Calculated properties

crystal, symmetry, case, functional, result, expt.
AuGe32Si31(2 1 1) surface, P-43m, -, DFT-r2SCAN, surface energy 1.31 J/m², -
ZrTa3N6, P21/m, -, DFT-r2SCAN, surface energy of the lowest termination of the easiest face 1.13 J/m²; work function of the lowest termination of the easiest face 4.69 eV, -
γ-lithium aluminate(2 1 0) surface, -, -, DFT-r2SCAN, surface energy 1.66 J/m², -
Ag2ZnSnS4, I-42m, -, a search for surface states (r²SCAN+rVV10), calculated reach of empty surface states into the gap 0.00 eV; calculated reach of filled surface states into the gap 0.00 eV; calculated part of the gap that surface states fill 0.00 eV, -
WIr2, Cmcm, -, DFT-r2SCAN, volume 14.6 Å³ per atom, -
HeTi4Ni6Si2, Cm, no spin, DFT-r2SCAN, volume 11.9 Å³ per atom, -
Hf2Cu2In(1 0 2) surface, P42/mnm, -, DFT-r2SCAN, surface energy 2.00 J/m², -
Y2AlTe, Cmcm, -, DFT-r2SCAN, formation energy -1.06 eV per atom, -
Ni3PtSi4, P21/m, -, DFT-r2SCAN, shear modulus 92 GPa; Young's modulus 236 GPa, -
Hf2InN, P63/mmc, -, DFT-r2SCAN, density 12.05 g/cm³; energy above competing phases -27 meV/atom; cohesive energy 6.11 eV/atom; states at Fermi level 0.36 per eV per atom, -
zirconium pentatelluride, Cmcm, -, r²SCAN+D4, shear modulus 11 GPa; Young's modulus 29 GPa, "Young's modulus 110 GPa (orthorhombic, single crystal, 298 K, approximate value, flexural, vibrating reed)"
BaIn2(0 1 1) surface, Imma, -, DFT-r2SCAN, adsorption energy of H by r2SCAN -0.24 eV; adsorption energy of O by r2SCAN -0.93 eV; adsorption energy of H less that of O by r2SCAN 0.68 eV, -
ScTi2N3, P-3m1, -, DFT-PBEsol, bulk modulus 271 GPa, -
La7Ag8ScO16, R-3m, -, B3LYP, net magnetic moment 0.00 μB per atom, -
Hf7As4, C2/m, hydrogen interstitial (H_i), DFT-r2SCAN, binding energy of one added H atom 0.63 eV; volume that one added H atom takes up 2.0 Å³; change of the cell's net moment with one H atom added -1.06 μB, -
BiGeTe3, P-31m, -, DFT-r2SCAN, formation energy -0.20 eV per atom, -
Ta2PtBe2, P4/mbm, (210) surface, DFT-r2SCAN, surface energy 3.23 J/m², -
niobium arsenide(1 1 2) surface, I41md, -, r²SCAN+rVV10, surface energy 2.19 J/m², -
Zn8Ti7SnN16, P1, -, r²SCANh, calculated band gap 3.58 eV, -
corundum-type Mg4Ta2O9(10-12) surface, -, -, "HSE06, as a correction to r²SCAN", ionisation energy by HSE06 8.28 eV; electron affinity by HSE06 2.25 eV, -
Ni3In, Pm-3m, -, DFT-r2SCAN, bulk modulus 173 GPa, -
Rb2Zn5As4(1 0 0) surface, Cmcm, -, DFT-r2SCAN, ionization potential 2.67 eV, -
Zr5N2(0 0 1) surface, C2/c, -, DFT-PBEsol, surface energy 2.27 J/m², -
PbMg7Sc16O32, P-43m, -, r²SCAN0, density 3.95 g/cm³; energy above competing phases 66 meV/atom, -